Calculated properties

[r2SCAN+rVV10] V2Sc2C3 (#12), (31-1)-oriented surface: work function = 3.8 eV